{"compound": "IGZO", "space_group": "P2/m", "system": "substitutional Y impurity at the Ga site, Ga and Zn ordered in rows, charge 0, atom: O with 1 Ga at 1.86 Å, 2 Zn at 1.95 to 2.29 Å and 1 Y at 2.14 Å, 2.1 Å from the defect", "method": "PBEsol ΔSCF on r2SCAN geometries", "remark": "such values missed their lab check", "core-level O 1s binding-energy shift (relative to the same site in the perfect crystal) [eV]": -0.29, "core-level O 1s binding-energy shift (relative to the mean over O's sites in the perfect crystal) [eV]": -0.03}